DFT results

r²SCAN run on Y5SeS5 (C2/m, #12) finished: reflectance trough wavelength = 510 nm, reflectance at the dip minimum = 4 %
r²SCAN run on MgNi2Zn (Fm-3m, #225) finished: reflectance trough wavelength = 420 nm, reflectance at the dip minimum = 34 %
r²SCAN run on YTh2B6C3 (P6/mmm, #191) finished: reflectance trough wavelength = 480 nm, reflectance at the dip minimum = 37 %
r²SCAN run on SrCaMg4 (F-43m, #216) finished: reflectance trough wavelength = 440 nm, reflectance at the dip minimum = 49 %
r²SCAN run on Ti2RuPt (Cmcm) finished: reflectance trough wavelength = 510 nm, reflectance at the dip minimum = 52 %
r²SCAN run on AgAu5 (P4/mmm, #123) finished: reflectance trough wavelength = 430 nm, reflectance at the dip minimum = 39 %
r²SCAN run on WPt2 (Cmcm, #63) finished: reflectance trough wavelength = 670 nm, reflectance at the dip minimum = 54 %
r2SCAN+rVV10 run on LaAuSbS (R-3m, #166) finished: reflectance trough wavelength = 720 nm, reflectance at the dip minimum = 32 %
r²SCAN run on HoAgSn (P63mc) finished: reflectance trough wavelength = 400 nm, reflectance at the dip minimum = 44 %
r²SCAN run on Mg2ScTa3N6 (C2/m, #12) finished: reflectance trough wavelength = 480 nm, reflectance at the dip minimum = 22 %
r²SCAN run on W2Ru5Ir (Amm2, #38) finished: reflectance trough wavelength = 690 nm, reflectance at the dip minimum = 58 %
r²SCAN run on LaZn2Sn2 (I4/mmm) finished: reflectance trough wavelength = 600 nm, reflectance at the dip minimum = 55 %
r²SCAN run on HfCoCuIn (F-43m, #216) finished: reflectance trough wavelength = 390 nm, reflectance at the dip minimum = 39 %
r²SCAN run on ScIrSb (Pnma, #62) finished: reflectance trough wavelength = 620 nm, reflectance at the dip minimum = 40 %
r²SCAN run on LaNi2Zn10 (Fmmm, #69) finished: reflectance trough wavelength = 620 nm, reflectance at the dip minimum = 62 %
r²SCAN run on Zn4As2P (Fd-3m, #227) finished: reflectance trough wavelength = 600 nm, reflectance at the dip minimum = 26 %
r²SCAN run on V3MoRu2 (P4/mmm, #123) finished: reflectance trough wavelength = 630 nm, reflectance at the dip minimum = 60 %
r²SCAN run on MgAuGa (Pnma) finished: reflectance trough wavelength = 570 nm, reflectance at the dip minimum = 53 %
r²SCAN run on SrRuIrGe2 (I-4m2, #119) finished: reflectance trough wavelength = 510 nm, reflectance at the dip minimum = 38 %
r²SCAN run on Sc2Fe3Rh (P63/mmc, #194) finished: reflectance trough wavelength = 550 nm, reflectance at the dip minimum = 50 %
r²SCAN run on Y2Ir2Ga (C2/c, #15) finished: reflectance trough wavelength = 410 nm, reflectance at the dip minimum = 45 %
r²SCAN run on Y5ScSe6 (C2/m) finished: reflectance trough wavelength = 400 nm, reflectance at the dip minimum = 5 %
r²SCAN run on NbIr4Al5 (P4/mmm) finished: reflectance trough wavelength = 440 nm, reflectance at the dip minimum = 42 %
r²SCAN run on La4Ag3Sn (I4/mmm, #139) finished: reflectance trough wavelength = 490 nm, reflectance at the dip minimum = 43 %
r²SCAN run on CaNi2Sb2 (P4/nmm, #129) finished: reflectance trough wavelength = 420 nm, reflectance at the dip minimum = 34 %
r²SCAN run on MgAuGe (F-43m, #216) finished: reflectance trough wavelength = 510 nm, reflectance at the dip minimum = 20 %
r²SCAN run on YCdIn (P63mc) finished: reflectance trough wavelength = 510 nm, reflectance at the dip minimum = 46 %
r²SCAN run on TiNbC2 (R-3m, #166) finished: reflectance trough wavelength = 610 nm, reflectance at the dip minimum = 33 %
r²SCAN run on ThOs2B2 (Fddd) finished: reflectance trough wavelength = 510 nm, reflectance at the dip minimum = 44 %
r²SCAN run on Ca2GaSi2 (C2/m, #12) finished: reflectance trough wavelength = 660 nm, reflectance at the dip minimum = 36 %
r²SCAN run on Ba3Ca2Au4 (C2/m) finished: reflectance trough wavelength = 420 nm, reflectance at the dip minimum = 17 %
r²SCAN run on Ca2MgPt3 (R-3m) finished: reflectance trough wavelength = 460 nm, reflectance at the dip minimum = 44 %